crystal & symmetry & theory & result \\
\hline
CrFe2Ni9 & P4/mmm & r2SCAN & ε″ (interband, 3 eV) 16; ε″ (interband, 5 eV) 5.1 \\
Y3MgIr3Zn2 & No. 38 & r2SCAN & E_f -0.72 eV/atom \\